Simulation summary

r2SCAN+rVV10 predicts that Hf(0001) bonded to YOF(0001) has an interlayer distance at the interface of 1.21 Å.
r2SCAN+rVV10 gives Ru(0001) bonded to TiC(001) a reversible work per unit area to separate the interface into two free surfaces of 3.82 J m⁻², a work of adhesion (limited to the metal's work of cohesion) of 3.82 J m⁻², a Young's contact angle of 80 ° and an interlayer distance at the interface of 1.53 Å.
r2SCAN+rVV10 gives monolayer WSe2 on Cu(110) an unrelaxed work of adhesion of 0.860 J m⁻², an equilibrium interlayer distance d<sub>eq</sub> of 2.36 Å, a WF of the contact of 4.481 eV and a vacuum level shift on adding the 2D layer of -0.337 eV.
DFT (r2SCAN) predicts that the ZnSe(001)/Ni<sub>5</sub>Ga<sub>3</sub> interface has an interfacial energy of 1.16 J m⁻².